Computed values

| Compound | Space group | Method | Average distance from the Y site to its 6 nearest neighbors [Å] |
|---|---|---|---|
| ScIn2YN4 | #12 | r2SCAN | 2.367 |
| Na2YBiSe4 | #10 | HSE06 | 2.881 |
| Sc2InYN4 | #10 | r2SCAN | 2.374 |
| YNbO4 | #12 | r2SCAN | 2.263 |
| Y2InSbTe6 | Cm | r2SCAN+D3(BJ) | 3.075 |
| Sc5YN6 | #10 | r2SCAN | 2.346 |
| Y2SSe2 | #12 | r2SCAN | 2.829 |
| Y6N3S2O | #12 | r2SCAN | 2.558 |
| NaYAs2O7 | #5 | r2SCAN | 2.244 |
| ScInY2N4 | #8 | r2SCAN | 2.394 |
| Y4AsSbBi2 | P2/m | r2SCAN | 3.086 |
| K2YInO4 | #10 | r2SCAN | 2.287 |
| Sr2YNbO6 | #12 | HSE06 | 2.232 |
| YIn2SbTe6 | #6 | r2SCAN+rVV10 | 3.084 |